First-principles data

When an Al dopant on a Si site (site 1 of 3) in trigonal Ti3Mo2Si3C8 [P3m1] (doped with 8.33% aluminum) is calculated with rev-vdW-DF2, the density of states within about 0.4 eV of the Fermi energy is 0.352 states/eV per atom. When tetragonal barium calcium antimonide BaCaSb [P4/nmm] is calculated with GGA-PBEsol, the density of states within about 0.2 eV of the Fermi energy is 1.603 states/eV per atom, the G_H is 7.37 GPa, the polycrystalline Young's modulus (Hill) is 20.44 GPa, the second-order elastic constant C11 is 46.26 GPa, the second-order elastic constant C12 is 20.65 GPa and the second-order elastic constant C13 is 21.03 GPa. When Ta2TeSe2 [Pm] is calculated with GGA-PBEsol, the mean separation ⟨d⟩ between selenium and its 3 closest neighbors is 2.600 Å and the mean separation ⟨d⟩ between tellurium and its 3 closest neighbors is 2.786 Å. When a (110)-oriented tetragonal intermetallic V3Au2 surface [I4/mmm] (4.3-Å-thick slab) is calculated with r2SCAN+SOC, the workfunction is 4.56 eV. We ran HSE on tetragonal intermetallic LaRh4Sn6 [I-42m] (remark: doubtful: it includes the strain energy of another functional's geometry) and found that its enthalpy of formation is -0.78 eV per atom. When a neutral native Ti interstitial in orthorhombic titanium palladium indium antimonide Ti2Pd2InSb [Fdd2] (24-atom supercell, referenced to the pure elements) is calculated with r²SCAN, the formation enthalpy is 0.35 eV. When the (110) surface of Zr2Ag3 [I4/mmm] (7.1 Å film) is calculated with LDA (remark: doubtful: it includes the strain energy of another functional's geometry), the surface energy γ is 1.68 J m-2. We ran r2SCAN+rVV10 on an As dopant on a S site (site 1 of 3) in monoclinic potassium tin sulfide K2Sn2S5 [C2/c] (1 in every 20 substituted) (remark: doubtful: it includes the strain energy of another functional's geometry) and found that its substitution energy E_sub is 1.98 eV. We ran rev-vdW-DF2 on orthorhombic intermetallic YRh2Bi2 [Pmmn] and found that its density of states within about 0.2 eV of the Fermi energy is 0.612 states/eV per atom. We ran rVV10+SOC on a (001)-oriented orthorhombic thorium chromium sulfide ThCrS3 surface [Pnma] (5.8-Å-thick slab) (remark: not the ground state) and found that its density of states within about 0.2 eV of the Fermi energy is 0.401 states/eV per atom, its largest local magnetic moment (spin contribution) is 3.257 Bohr magnetons and its maximum on-site orbital magnetic moment (absolute value) is 0.035 Bohr magnetons. We ran PET-MAD-S 1.6 (machine-learned potential) on trigonal intermetallic Y3Zn2Ga [P-3m1] and found that its G_H is 34.17 GPa, its polycrystalline Young's modulus (Hill) is 86.79 GPa, its second-order elastic constant C11 is 116.7 GPa, its second-order elastic constant C12 is 40.87 GPa, its second-order elastic constant C13 is 34.55 GPa and its second-order elastic constant C33 is 112.8 GPa. When Nb2CN [P63/mmc] is calculated with MS-PBEl, the density of states within about 0.2 eV of the Fermi energy is 0.358 states/eV per atom. We ran HSE06+D3(BJ) on a Pb dopant on a Bi site in rhombohedral platinum bismuth selenide Pt2BiSe3 [R-3m] (1 in every 4 substituted) and found that its substitution energy E_sub is -0.36 eV. We ran r2SCAN+rVV10 on monoclinic barium palladium nitride Ba6PdN [C2/m] (remark: doubtful: it includes the strain energy of another functional's geometry) and found that its enthalpy of formation is -0.34 eV per atom. We ran MACE-MPA-0 (machine-learned potential) on tetragonal magnesium silver bismuth antimonide Mg4Ag4Bi3Sb [I4mm] and found that its volume per atom is 23.6 Å³/atom. We ran optB88-vdW on an Au dopant on a Zn site in tetragonal intermetallic La4Ag3Zn [P4/mmm] (1 in every 4 substituted) and found that its density of states within about 0.4 eV of the Fermi energy is 1.105 states/eV per atom. When L12 PtNi3 [Pm-3m] is calculated with r²SCAN, the density of states within about 0.4 eV of the Fermi energy is 1.139 states/eV per atom and the largest local magnetic moment (spin contribution) is 0.879 Bohr magnetons. We ran PET-OMat-S (machine-learned potential) on monoclinic Si2CSn [P2/m] and found that its Debye temperature from elastic constants is 397.5 K. When a neutral Cu vacancy (site 2 of 3) in monoclinic intermetallic LaNi6Cu6 [C2/m] (26-atom supercell) is calculated with HSE, the density of states within about 0.4 eV of the Fermi energy is 0.395 states/eV per atom. We ran HSE on the (11-20) surface of Ti2WMoC4 [R3m] (7.6 Å film) and found that its calculated VBM–CBM gap is 0.00 eV. We ran HSE on a neutral As vacancy (site 4 of 4) in Ga2Al2PAs3 [Cm] (32-atom cell) and found that its calculated ε(lowest unoccupied) − ε(highest occupied) is 0.000 eV. We ran r²SCAN on the (311) surface of Y3Al [Pm-3m] (8.5 Å film) and found that its workfunction is 3.14 eV. We ran vdW-DF3-opt1 on a (010) film of ordered Mg0.5Hg0.5S (film thickness ~9 Å, plane indexed on the ordered lattice, Zn replacing the outermost Hg atoms) and found that its electron affinity (EA) is 4.39 eV. When O substituting for N (site 2 of 3) in Ca2MoN3 [P-1] (1 in 18) is calculated with HSE, the substitution energy E_sub is -1.18 eV. When a (11-20)-oriented hexagonal potassium silver gold telluride K2AgAuTe2 surface [P-6m2] (7.0-Å-thick slab) is calculated with r²SCAN, the surface energy γ is 0.32 J m-2. We ran HISS on a (110)-oriented orthorhombic lanthanum lutetium aluminum oxide LaLu2AlO6 surface [Pmn21] (9.3-Å-thick slab) and found that its electron affinity (EA) is 1.35 eV. When orthorhombic intermetallic Ti4Al [Imma] is calculated with HSE, the calculated VBM–CBM gap is 0.00 eV. We ran r²SCAN on a (110)-oriented orthorhombic dialuminum triselenide surface [Imm2] (7.3-Å-thick slab) and found that its electron affinity (EA) is 3.61 eV. We ran r²SCAN on a neutral native La interstitial in tetragonal CaLa2CSn [P4/mmm] (30-atom supercell, referenced to the pure elements) and found that its formation enthalpy is 3.75 eV. When monoclinic intermetallic Hf4Ti4NiPd3 [Pm] is calculated with vdW-DF-cx, the density of states within about 0.4 eV of the Fermi energy is 1.103 states/eV per atom. When monoclinic ordered Ta0.25Nb1.75N3 [Pm] is calculated with r²SCAN, the ρ_calc is 8.302 g/cm³, the mean nearest-neighbor separation is 2.119 Å, the cell parameter a is 8.132 Å, the length of lattice vector b is 2.991 Å, the lattice parameter c is 8.219 Å and the interaxial angle β in the conventional cell is 90.55 °. We ran GGA-PBEsol on cubic intermetallic CaLaZnIn [F-43m] and found that its density of states within about 0.2 eV of the Fermi energy is 0.553 states/eV per atom, its mean Fermi speed is 4.365 10⁵ m/s, its G_H is 27.65 GPa, its polycrystalline Young's modulus (Hill) is 69.34 GPa, its second-order elastic constant C11 is 70.81 GPa and its second-order elastic constant C12 is 35.05 GPa.